Simulation summary

1. CoBa4 (Pm-3m, No. 221): HSE volume per atom 48.3 A^3/atom
2. InNiTi6 (Pm-3, No. 200), pressure: 1.5 GPa: PET-OMat-S (machine-learned potential) volume per atom 16.3 A^3/atom